Q: What does r²SCAN on r²SCAN+rVV10 geometries give for a surface O atom (bonded to H and 2 Al, and to Mg of the adsorbate; level with the adsorbate-free surface's top heavy atom; one of 3 alike) beside intact adsorbed Mg(EtCp)2 on hydroxylated alpha-phase Al<sub>2</sub>O<sub>3</sub> (0001) with 15.3 × 10¹⁴ bridging OH groups per cm² (coverage 0.73 per nm²) (remark: partly dissociated, with a bond stretched by over 18%)?
A: The Bader charge of O (ground state) is -1.49 e, the Bader charge of O (with the core hole, counting its charge) is -0.94 e and the range of the initial-state O 1s shifts over the like atoms (highest less lowest) is 0.31 eV.

Q: What does rev-vdW-DF2 give for the reaction O3* → O2* + O* on Ni(111) (remark: this method missed its lab check; it probably has a faster way to split; no saddle, as the path falls straight to the products; further bonds break past the saddle)?
A: The energy of the proposed path's top relative to the gas-phase reactant is -2.95 eV.

Task: estimate the optB88-vdW//rev-vdW-DF2 result for the reaction Ru(acac)(CO)* → Ru(acac)* + CO* on Al/Ru-terminated RuAl(110) (acac: acetylacetonate) (remark: the same calculation in rev-vdW-DF2 missed its lab check).
Answer: activation barrier from the adsorbed reactant 0.50 eV

Q: What does PBE0-D3(BJ)//ωB97X-D3(BJ) give for the gas-phase dissociative ionization e⁻ + Sn(OH)(iPr-amd) → Sn(iPr-amd) + OH⁺ + 2 e⁻ (iPr-amd: N,N'-diisopropylacetamidinato) (remark: not checked against measurements)?
A: The thermochemical threshold energy at 0 K is 16.73 eV.

Task: estimate the transition-state theory on RPBE//r²SCAN+rVV10 result for the reaction O-Zr(C5H5)(NMe2)2* + O3 → O-Zr(C5H5)(NMe2)(NMeCH2-OOOH)* (oxidant's insertion; following O-H* + ZrCp(NMe2)3 → O-Zr(C5H5)(NMe2)2* + HNMe2; the grafted Zr is bonded to two O of the surface) on hydroxylated m-ZrO<sub>2</sub>(-111) (4.5 bridging OH nm⁻²) (1.33 nm² cell) (remark: not checked against measurements; a barrierless path may exist; a lower path may exist; a spin crossing wasn't calculated; one determinant describes ozone poorly; other bonds change too).
Answer: log10 of the rate of crossing the barrier in s⁻¹ (from the gas at 1 Torr, per free site, 200 °C) -4.0, log10 of the rate of crossing the barrier in s⁻¹ (from the gas at 1 Torr, per free site, 300 °C) -3.0 and log10 of the rate of crossing the barrier in s⁻¹ (from the gas at 1 Torr, per free site, 400 °C) -2.3

Q: What does PBE0-D3(BJ)//ωB97X-D3(BJ) give for the gas-phase abstraction Si(CH3)3(N(CH3)2) + NH2 → Si(CH2)(CH3)2(N(CH3)2) + NH3?
A: The reaction enthalpy at 298 K is -24.8 kJ/mol.

Q: What does r²SCAN on HSE06 geometries give for a complex of Sn at the Hf position and Cu in an interstitial position in m-hafnium oxide (charge 0, spin 1/2, about C1 symmetry, nucleus: Cu with 3 O at 1.97 to 2.03 Å, 1 Sn at 2.45 Å and 2 Hf at 2.75 Å, part of the defect, 2.45 Å from the atom with the most spin) (remark: not checked against measurements; this charge is never the stable one)?
A: The quadrupole coupling eQVzz/h of ⁶³Cu is -30.6 MHz.

Task: estimate the HSE06 hybrid DFT result for a complex of Hf at the In position and Mg at the In position in bixbyite indium oxide (charge +1, spin 1/2, on the In site with 6 O at a mean 2.18 Å and the In site with 6 O at a mean 2.19 Å, about C1 symmetry, nucleus: In with 6 O at 2.12 to 2.32 Å, 4.82 Å from the atom with the most spin).
Answer: quadrupole coupling eQVzz/h of ¹¹⁵In -93.0 MHz, field-gradient asymmetry η 0.76, net spin on the atom (in its Voronoi cell) 0.000 electrons, net s spin on the atom (in its PAW sphere) -0.002 electrons, net p spin on the atom (in its PAW sphere) -0.001 electrons and net d spin on the atom (in its PAW sphere) 0.002 electrons